Computed values

Crystal, Symmetry, Case, Theory, Remark, Result
"aqueous cleavage of the Si-O bond of SiH-O at a corner of the cage Si4O6, whose other corners bear H (a cluster model of hydrogen silsesquioxane) by HF with H3O⁺", -, "3 further explicit waters, etchant at 1 mol/L, its parts already together, associative path", ωB97M-V/C-PCM//B3LYP-D4, "this method missed its lab check; in ωB97M-V/SMD it lies below a neighboring minimum, so is no barrier from that side", "ΔG‡ of TS2 (Si–O scission with 2 H transfers, 25 °C) measured from the separated reactants 44.6 kJ mol⁻¹"
Si4O5N2 in non-crystalline form, -, "reaction Si-O + NH3 → Si-NH2 + H-O of one molecule with one Si-O bond, at one 1.62 Å bond picked as typical, with the attacked Si bonded to 3 O and 1 N, and the leaving O to 2 Si at an angle of 124° to the bond, with the molecule beside it, before it reacts", r²SCAN+rVV10, a learned potential made the glass, internuclear distance r between the attacked silicon and the leaving oxygen 1.62 angstrom; Si–N_mol distance at the attacked Si 3.17 angstrom; distance of the transferred hydrogen atom from the molecule's nitrogen atom 1.02 angstrom; distance d(O–H) between the leaving and transferred atoms 2.31 angstrom
polar orthorhombic (Pca21) HfO2 with Mg on 6.25% of the cation sites and compensating vacancies on 3.12% of the O sites, -, "(001) film at 0% biaxial strain, one quasi-random Hf30Mg2O62 cell", DFT-PBEsol, not checked against measurements, a 5.203 angstrom; unit-cell dimension along the b axis 5.023 angstrom; c-axis lattice constant 5.058 angstrom
unpassivated Mo(110) surface, -, "reaction F* + H* → HF (ligand's removal by adsorbed hydrogen; following HF → F* + H*), 1.12 nm² cell", r²SCAN+rVV10, -, Bader partial charge of the reacting fluorine atom at the transition state -0.70 e; Bader partial charge of the reacting hydrogen atom at the transition state 0.22 e
amorphous In-Ga-Zn oxide (In:Ga:Zn = 1:2:1), -, "Zn atom (bonded to 4 O; 3.67 Å from the defect) at interstitial H (charge -1; as H on metal; nearest metals Zn at 1.6 Å, In at 2.2 Å, Ga at 2.2 Å, Ga at 3.3 Å and Zn at 3.6 Å)", DFT (r2SCAN), "not checked against measurements; a learned potential made the glass; usually not the lowest form at this charge; includes a lasting rearrangement of the glass; without the cell's charged background, about 0.2 eV higher per unit of positive charge; with the core hole its sign may differ", initial-state Zn 1s binding energy relative to the average for zinc in the defect-free film -0.28 eV; initial-state ΔBE(Zn 1s) vs. the same atom without the defect -0.13 eV
gaseous Ni(C8H16N3S2)2 (C8H16N3S2 has SMILES CCN(CC)C([S-])=NC(=S)N(C)C), -, "from the crystal with space group P21/c, 2 formula units per primitive cell", rev-vdW-DF2, -, dipole moment μ 0.00 D; average length of the Ni–S bonds 2.158 angstrom
clean (111) facet of Cu, -, "HfCl4 adsorbed on a full inhibitor layer of butylamine (bound by BuNH2 → C4H10N* + ½ H2; 6.1 per nm²), less one molecule per cell,, 1.48 nm² cell", optB88-vdW//r²SCAN+rVV10, "not checked against measurements; the adsorbed precursor has a lower state, perhaps behind a barrier", molecular adsorption energy (negative if bound) -0.66 eV
gas-phase dissociative electron attachment e⁻ + MoO2Cl(OtBu) → MoOCl(OtBu)⁻ + O, -, -, ωB97M-V//ωB97X-D3(BJ), not checked against measurements; far from the other functionals, thermochemical threshold E_th(0 K) 4.47 eV
clean monoclinic HfO2(-111) surface, -, "C atom (bonded to H, N and C; one of 2 alike) of intact adsorbed pyridine, coverage 0.76 per nm²", r²SCAN+rVV10, -, bonded C–H distance 1.09 angstrom; bonded C–N distance 1.34 angstrom; bond length d(C-C) 1.39 angstrom; vertical position with respect to the top non-H surface atom prior to adsorption 1.7 angstrom
cobalt disilicide (CoSi2), "Fm-3m, No. 225", titanium replacing silicon (Ti_Si), LAK + defect scattering theory, not checked against measurements, Δρ_0/c in the dilute limit 8.82 μΩ cm per at.%
am-In2O3, -, "In atom (bonded to 6 O; 2.52 Å from the defect) at interstitial H (charge +1; as a hydroxyl; nearest metals In at 2.5 Å, In at 2.5 Å, In at 2.6 Å, In at 2.7 Å and In at 2.8 Å)", DFT (r2SCAN), "such values missed their lab check, which had only other elements; a learned potential made the glass", ¹¹⁵In C_Q 124 MHz; EFG asymmetry parameter η 0.65
polar orthorhombic (Pca21) Hf0.5Zr0.5O2 with Al on 6.25% of the cation sites and Ta on 6.25% of the cation sites, -, "(001) film at -2% biaxial strain, one quasi-random Hf14Zr14Al2Ta2O64 cell, single domain, axis 1 the long one and 3 along the polarization as counted from fluorite", DFT (r2SCAN), not checked against measurements, C11 423 GPa; C22 400 GPa; C33 410 GPa; C23 150 GPa; C13 125 GPa; C12 179 GPa
OH-terminated amorphous Al2O3 (7.2 OH nm⁻²), -, "W(CO)6 adsorbed on a full inhibitor layer of aniline (bound by aniline + OH* → C6H6N* + H2O; 4.5 per nm²), 1.11 nm² cell, gas at 10 Pa", transition-state theory on HSE06-D3(BJ)//r²SCAN+rVV10, not checked against measurements; one patch of a glass that a learned potential made; the slab has a lower form; with estimated vibrations, "log10 of the equilibrium site occupancy (fraction of sites) by the intact molecule at 250 °C, neglecting reactions -9.4"
wurtzite AlN with Be on 16.7% of the cation sites and Hf on 16.7% of the cation sites, -, "stress-free, one quasi-random Al32Be8Hf8N48 cell, single domain", hybrid DFT (HSE06), not checked against measurements, "piezoelectric stress constant e33 2.52 C/m2; piezoelectric stress constant e31 -0.49 C/m2; piezoelectric stress constant e15 -0.10 C/m2; effective piezoelectric stress coefficient e31,f of a clamped film -1.73 C/m2"
uncoated Cu2O(111) substrate, -, "ordered monolayer of the amine C12H27N (R-NH2 → RNH2*, R = dodecyl), 4.84 molecules per nm², 3 per cell", rev-vdW-DF2, not checked against measurements; a non-stoichiometric surface may be more stable; not every molecule is bonded to the surface; includes a rearrangement of the surface, reaction energy per molecule relative to the uncoated surface and gas-phase molecules (negative = favorable) -2.20 eV; area-normalised energy of reaction between the uncoated substrate and the vapour (negative when exothermic) -10.7 eV/nm²
gas-phase dissociation SiMeBr3 → SiBr3 + CH3, -, -, ωB97M-V//ωB97X-D3(BJ), not checked against measurements, BDE at 0 K 3.91 eV
magnesium monoxide (MgO), -, "oxygen-site vacancy (V_O), charge +2", DFT (r2SCAN), such values missed their lab check, "mean initial-state O 1s binding energy shift of 10 atoms at 2.9 Å from the defect centre, relative to the pristine crystal 1.00 eV"
gaseous CClBr2I, -, name: dibromochloroiodomethane, ωB97M-V without VV10//ωB97X-D3(BJ), not checked against measurements, isotropic static electronic polarizability 15.4 Å^3
uncharged aqueous species [MoO2(OH)2(H2O)], -, "trigonal bipyramidal, singlet", ωB97M-V/SMD//B3LYP-D4 with 12 explicit outer waters, -, average net IAO charge on all outer waters combined 0.11 e
Ru(0001) without adsorbates, -, "one impact of a neutral 25 eV Cl atom, incident along the normal, aimed at a point 0.1 Å from the highest Ru atom, on a line that passes 0.10 Å from Ru at the top and 1.48 Å from Ru 2.0 Å below the top, slab at 0 K", r²SCAN molecular dynamics, "one trajectory, not a mean", maximum depth d_max of Cl below the topmost host atom (negative above it) -1.30 angstrom; closest-approach distance r_min of the projectile to any ruthenium atom 1.39 angstrom; maximum Ru recoil energy in the slab 17.82 eV
"cleavage by aqueous HF of the Si–N bond of Si(NH2)2-NH in cyclic Si(NH2)2NH(SiH2NH)2, a cluster model for silicon nitride", -, "3 further explicit waters, etchant at 1 mol/L, associative path", PBE0-D3(BJ)/SMD//B3LYP-D4, this method missed its lab check, "Gibbs free energy of association of the separated reactants into the reactant complex at 25 °C -7.8 kJ mol⁻¹; first transition-state free energy referenced to the reactants at infinite separation (silicon–fluorine bond formation, 25 °C) 21.8 kJ mol⁻¹; relative Gibbs energy of intermediate 1 (adduct, 25 °C, separated reactants = 0) -25.9 kJ mol⁻¹; relative Gibbs energy of the adduct INT2 (25 °C, separated reactants as zero) 12.2 kJ mol⁻¹; Gibbs free energy change at 25 °C from the isolated reactants to the third transition state (transfer of hydrogen) 13.1 kJ mol⁻¹; free energy of adduct intermediate IM3 with respect to the isolated reactants at 25 °C -8.6 kJ mol⁻¹"
wurtzite AlN with Er on 41.7% of the cation sites, -, "stress-free, one quasi-random Al28Er20N48 cell, lowest unconstrained path found for polarization reversal in 48 formula units", HSE06 on r²SCAN+rVV10 geometries, not checked against measurements, ferroelectric switching energy barrier 34.8 meV per formula unit
180° wall between polar domains on the (21-30) plane of wurtzite InN, -, "an IDB* with a kink every 2½ cells, whose step moves those kinks, at -2% biaxial strain across the polar axis", HSE06 on r²SCAN+rVV10 geometries, not checked against measurements; small changes of the gap are unreliable, "calculated electronic band gap (of a single domain, on the supercell's k-mesh) 0.71 eV; calculated electronic band gap (with the walls, on the supercell's k-mesh) 0.77 eV; valence band edge relative to the single-domain value 0.00 eV; conduction band offset relative to a single domain 0.05 eV"
am-Ga2O3, -, "Ga atom (neighbours O at 1.86, 1.86, 1.88 and 1.92 Å; nearest metal Ga at 2.81 Å; 2.28 Å from the defect) at an O vacancy (charge +1; the missing O was bonded to 3 Ga; nearest metals Ga at 1.9 Å, Ga at 2.3 Å, Ga at 2.9 Å, Ga at 3.2 Å and Ga at 3.5 Å)", HSE06 on r²SCAN geometries, a learned potential made the glass; this form is never the stable one in HSE06, s-like net spin within the atom's PAW radius 0.001 electrons; n_p↑ − n_p↓ within the atomic PAW sphere 0.002 electrons; d-orbital spin population in the atom's PAW sphere 0.003 electrons
"trifluoroacetylacetone (enol) adsorbed on TiN(111), with a full layer of NH in the places of the next N", -, "coverage 1.08 per nm², intact", rev-vdW-DF2, not checked against measurements; an idealized termination, "adsorption energy, defined as E(adsorbate/surface) − E(surface) − E(free adsorbate) -0.62 eV"
charge-compensated Ni-doped tetragonal HfO2 (P42/nmc) with Ni on 6.25% of cation sites and vacancies on 3.12% of O sites, -, "stress-free, one quasi-random Hf30Ni2O62 cell", r²SCAN+rVV10, "this method missed its lab check; the tetragonal cell is distorted, and is tetragonal only on average", ΔE vs. Pca2_1 11.7 meV per formula unit
gas-phase dissociative electron attachment e⁻ + GaH2(OSiMe3) → GaH2⁻ + OSiMe3, -, -, B2GP-PLYP-D3(BJ)//ωB97X-D3(BJ), not checked against measurements, thermochemical threshold E_th(0 K) 3.83 eV
PtSi, Pnma, "randomly placed Pt vacancies, 6.0 per 100 lattice sites, or 12% of the Pt sites", DFT-PBEsol, the perfect host distorts too; part may come from the host's own distortion, "r.m.s. atomic displacement √⟨u²⟩ relative to the lattice sites 0.17 angstrom; largest principal strain against the perfect crystal at equal volume (in any cell, uncertain by up to 2 points) 2.6 %"
"*SiCl2N(C(CH3)(NCH3))(CH3) → *SiClN(C(CH3)(NCH3))(CH3) + *Cl on RuSi(110) (CsCl type, Ru/Si-term.)", -, -, harmonic transition-state theory on r²SCAN+rVV10//rev-vdW-DF2, the same calculation in rev-vdW-DF2 missed its lab check on barriers, decadic logarithm of the forward rate coefficient in s⁻¹ at 200 °C 3.6; decadic logarithm of the forward rate coefficient in s⁻¹ at 300 °C 5.0; decadic logarithm of the forward rate coefficient in s⁻¹ at 400 °C 6.0; log10 of the reverse reaction rate per site in s⁻¹ at unit coverages and 300 °C 7.1
elemental silicon (Si), "Fd-3m, No. 227", "periodically ordered alloy containing 1 Ge_Si per 8 Si lattice sites, neutral Si7Ge cell of symmetry P-43m, in shear on (111) along [11-2], other stresses relaxed", DFT-PBEsol, -, τ_true(γ = 21%) 6.15 GPa; τ_true(γ = 24.5%) 6.38 GPa; τ_true(γ = 28%) 6.45 GPa; τ_true(γ = 31.5%) 6.33 GPa; τ_true(γ = 35%) 6.15 GPa
interstitial H in amorphous Ga-Zn oxide (Ga:Zn = 1:1), -, "charge +1, as a hydroxyl whose O is bonded to Ga at 1.87 Å, Ga at 2.06 Å, with the next O 2.28 Å from H", DFT (r2SCAN), a learned potential made the glass; this method's wavenumbers just missed their lab check, O-H stretching mode frequency (harmonic) 3632 cm-1; r(O–H) 0.972 angstrom; net charge on H by Bader partitioning 0.60 e
interstitial H in amorphous In-Ga-Zn oxide (In:Ga:Zn = 10:1:1), -, "177-atom sample no. 4, Fermi level at the conduction band minimum, against ½H2", hybrid DFT (HSE06), a learned potential made the glass; not checked against measurements, "site-minimum formation energy, charge +1 -1.52 eV; defect formation energy at the lowest-energy site (q = -1, only the hydride counted for q = -1) 0.69 eV; E_form at the most stable site (OH beside 2 trapped e⁻, q = -1) 0.27 eV"